Task: estimate the DFT-r2SCAN result for rhombohedral Pr₂Rh₃Ge (No. 166) (remark: 4f moments left out).
Answer: magnetization M 0.00 Bohr magnetons per atom

Task: estimate the DFT-r2SCAN result for Ba3CaNd8Pd4O20 (I4/m) (no spin) (remark: 4f levels left out).
Answer: computed E_gap 2.74 eV